| compound | space group | system | theory | remark | nearest-neighbor distance of Mg at the dislocation core, charge state -1 [angstrom] | Löwdin atomic charge of Mg at the dislocation core (defect charge state -1) [e] | core-centre distance of the minimum-energy site, charge -1 [angstrom] | percentage excess in Voronoi volume, in the pristine core, at its preferred site in charge state -1 [%] |
|---|---|---|---|---|---|---|---|---|
| GaP | F-43m | Mg on Ga's site at the Ga core of the Lomer edge dislocation, Burgers vector 1/2⟨110⟩, line along ⟨110⟩, glide plane (001), core structure: 5/7 ring, one defect per 15.4 Å of line | r²SCAN | the crystal between the cell's cores is strongly sheared | 2.55 | 1.42 | 3.9 | 11.0 |